Formula & Symmetry & System & Functional & Remark & Result \\
\hline
WCrN & P4/nmm & ε_[110] = +2%, uniaxial & PBE & - & calculated bandgap 0.0 eV \\
Mg$_{4}$HfSiO$_{8}$ & C2/m & at 4 gigapascals & MACE-MPA-0 (machine-learned potential) & - & atomic volume 11 Å³ per atom \\
mackinawite (FeS) & P4/nmm & - & r2SCAN+rVV10 & without LO-TO splitting & highest optical phonon frequency at Γ 424 cm⁻¹ \\
In$_{2}$GaAlP$_{4}$ & Cm & - & PBE & - & formation enthalpy -0.4 eV atom⁻¹ \\